DFT results

ZrTiSi in P6̄2m, #189 | mBEEF | mean density of states in a window of roughly ±0.2 eV centred on EF 0.633 states/eV per atom
Hf₄AgCu in P4/mmm, #123 | TM | mean density of states in a window of roughly ±0.2 eV centred on EF 0.504 states/eV per atom
MoNi4 in I4/m | vdW-DF2 | mean density of states in a window of roughly ±0.2 eV centred on EF 1.148 states/eV per atom
ordered Hf₃Te₀.₅Se₁.₅ in Amm2, #38, using the Ti₆TeSe₃ cell parameters | r²SCAN+rVV10 | mean density of states in a window of roughly ±0.2 eV centred on EF 0.346 states/eV per atom
Ru₄Zn₂SnGe in P4/mmm, #123 | LDA (VWN) | mean density of states in a window of roughly ±0.2 eV centred on EF 1.024 states/eV per atom
ErFe₂Si₂ in I4/mmm, #139, +2% biaxial strain parallel to (001) | PBEsol+SOC (remark: doubtful) | mean density of states in a window of roughly ±0.2 eV centred on EF 1.954 states/eV per atom
Y₂Co₄AlGa₃ in Amm2, #38 | HSEsol | mean density of states in a window of roughly ±0.2 eV centred on EF 0.368 states/eV per atom
ZrPd₂P₂ in P3̄m1, #164 | HSE06 | mean density of states in a window of roughly ±0.2 eV centred on EF 0.526 states/eV per atom | shear modulus (VRH average) 58.45 GPa | E_VRH 156.1 GPa | single-crystal elastic constant C11 226.6 GPa | single-crystal elastic constant C12 101.3 GPa | single-crystal elastic constant C13 137.8 GPa